Computed values

Task: estimate the r2SCAN meta-GGA result for AuSnIrSe3 in Cmcm.
Answer: ε_2 at 0.5 eV excluding the intraband (Drude) term 18, ε_2 at 0.75 eV excluding the intraband (Drude) term 11, ε_2 at 1 eV excluding the intraband (Drude) term 8.9, ε_2 at 1.25 eV excluding the intraband (Drude) term 12, ε_2 at 1.5 eV excluding the intraband (Drude) term 15 and ε_2 at 2 eV excluding the intraband (Drude) term 17

Q: What does r2SCAN meta-GGA give for LaScAu2 in P4/mmm?
A: The ε_2 at 3 eV excluding the intraband (Drude) term is 8.3 and the ε_2 at 5 eV excluding the intraband (Drude) term is 7.5.

Task: estimate the r2SCAN meta-GGA result for SrPd6Ag6 in Immm.
Answer: ε_2 at 0.5 eV excluding the intraband (Drude) term 84, ε_2 at 0.75 eV excluding the intraband (Drude) term 48, ε_2 at 1 eV excluding the intraband (Drude) term 31, ε_2 at 1.25 eV excluding the intraband (Drude) term 19, ε_2 at 1.5 eV excluding the intraband (Drude) term 15 and ε_2 at 2 eV excluding the intraband (Drude) term 13

Task: estimate the r2SCAN meta-GGA result for Ca4Pd2Zn3 in C2/m.
Answer: ε_2 at 3 eV excluding the intraband (Drude) term 3.7 and ε_2 at 5 eV excluding the intraband (Drude) term 3.9

Task: estimate the r2SCAN meta-GGA result for Ca5Ag2Sn5 in C2/m.
Answer: ε_2 at 3 eV excluding the intraband (Drude) term 15 and ε_2 at 5 eV excluding the intraband (Drude) term 4.8

Q: What does r2SCAN meta-GGA give for T2-phase Nb5GeB2?
A: The ε_2 at 3 eV excluding the intraband (Drude) term is 17 and the ε_2 at 5 eV excluding the intraband (Drude) term is 13.

Q: What does r2SCAN meta-GGA give for Sc2Co2Si in Immm?
A: The ε_2 at 0.5 eV excluding the intraband (Drude) term is 37, the ε_2 at 0.75 eV excluding the intraband (Drude) term is 34, the ε_2 at 1 eV excluding the intraband (Drude) term is 32, the ε_2 at 1.25 eV excluding the intraband (Drude) term is 26, the ε_2 at 1.5 eV excluding the intraband (Drude) term is 23 and the ε_2 at 2 eV excluding the intraband (Drude) term is 21.

Q: What does r2SCAN meta-GGA give for YAu3Al7 in R-3c?
A: The ε_2 at 0.5 eV excluding the intraband (Drude) term is 20, the ε_2 at 0.75 eV excluding the intraband (Drude) term is 18, the ε_2 at 1 eV excluding the intraband (Drude) term is 26, the ε_2 at 1.25 eV excluding the intraband (Drude) term is 30, the ε_2 at 1.5 eV excluding the intraband (Drude) term is 28 and the ε_2 at 2 eV excluding the intraband (Drude) term is 32.